Calculated properties

rock-salt NiO, spins ferromagnetic; GGA-PBEsol; lattice constant a: 4.115 angstrom; theoretical density: 7.118 g cm⁻³; mean NN distance: 2.058 angstrom [experiment: NiO (Fm-3m): a = 4.176 Å (single crystal), density = 6.72 g/cm³ (298 K)]
MgZnBiSbN4 [Pc], +1% biaxial strain in the (001) plane; r²SCAN; lattice constant a: 5.628 angstrom; b lattice parameter: 5.897 angstrom; cell parameter along the c axis: 9.122 angstrom; theoretical density: 6.638 g cm⁻³; mean NN distance: 2.062 angstrom; distance from antimony to the closest atom in its first coordination shell: 1.992 angstrom
YGe3 [Cmcm], +2% biaxial strain in the (100) plane; r²SCAN; lattice constant a: 3.961 angstrom; b lattice parameter: 21.50 angstrom; cell parameter along the c axis: 3.982 angstrom; theoretical density: 6.009 g cm⁻³; mean NN distance: 2.630 angstrom; distance from yttrium to the closest atom in its first coordination shell: 2.995 angstrom
BaPd2Sb2 [I4/mmm]; r²SCAN; lattice constant a: 4.739 angstrom; cell parameter along the c axis: 11.13 angstrom; theoretical density: 7.891 g cm⁻³; mean NN distance: 2.883 angstrom; distance from palladium to the closest atom in its first coordination shell: 2.691 angstrom; maximum first-shell Pd–neighbour separation r_max: 2.691 angstrom [experiment: a = 4.725, c = 10.772 Å (ThCr2Si2 type)]
Sb2AsSe2 [C2/m]; r²SCAN+D3(BJ); lattice constant a: 11.11 angstrom; b lattice parameter: 4.031 angstrom; cell parameter along the c axis: 12.94 angstrom; theoretical density: 5.988 g cm⁻³; mean NN distance: 2.569 angstrom; angle between the a and c axes of the conventional cell: 114.2 degrees
V5Si [Cmmm], -1% biaxial strain in the (001) plane; r²SCAN; lattice constant a: 4.038 angstrom; b lattice parameter: 12.16 angstrom; cell parameter along the c axis: 3.168 angstrom; theoretical density: 6.036 g cm⁻³; mean NN distance: 2.534 angstrom; distance from silicon to the closest atom in its first coordination shell: 2.566 angstrom
NbW5Mo [Fmm2]; r²SCAN; lattice constant a: 3.178 angstrom; b lattice parameter: 4.498 angstrom; cell parameter along the c axis: 31.57 angstrom; theoretical density: 16.31 g cm⁻³; mean NN distance: 2.735 angstrom; distance from tungsten to the closest atom in its first coordination shell: 2.729 angstrom
PuRu [Pm-3m]; GGA-PBEsol (remark: doubtful); lattice constant a: 3.322 angstrom; theoretical density: 15.63 g cm⁻³; mean NN distance: 2.877 angstrom; distance from plutonium to the closest atom in its first coordination shell: 2.877 angstrom; maximum first-shell Pu–neighbour separation r_max: 2.877 angstrom [experiment: a = 3.363 Å (CsCl type), density = 14.87 g/cm³ (CsCl type, from X-ray cell)]
BaY2N2 [I4/mmm]; r²SCAN; lattice constant a: 4.437 angstrom; cell parameter along the c axis: 11.49 angstrom; theoretical density: 5.040 g cm⁻³; mean NN distance: 2.570 angstrom
PtPd3Ni4 [I4/mmm], -3% biaxial strain in the (001) plane; GGA-PBEsol; lattice constant a: 3.658 angstrom; cell parameter along the c axis: 14.80 angstrom; theoretical density: 12.56 g cm⁻³; mean NN distance: 2.586 angstrom; distance from palladium to the closest atom in its first coordination shell: 2.586 angstrom; maximum first-shell Pd–neighbour separation r_max: 2.606 angstrom
YScTi2V2Ir4 [C222], -1.5% biaxial strain in the (001) plane; r²SCAN; lattice constant a: 5.831 angstrom; b lattice parameter: 10.18 angstrom; cell parameter along the c axis: 6.030 angstrom; theoretical density: 10.21 g cm⁻³; mean NN distance: 2.602 angstrom; distance from vanadium to the closest atom in its first coordination shell: 2.456 angstrom
ordered FeIn0.2Al0.8 [P4/mmm]; GGA-PBEsol; lattice constant a: 2.848 angstrom; cell parameter along the c axis: 15.47 angstrom; theoretical density: 6.643 g cm⁻³; mean NN distance: 2.507 angstrom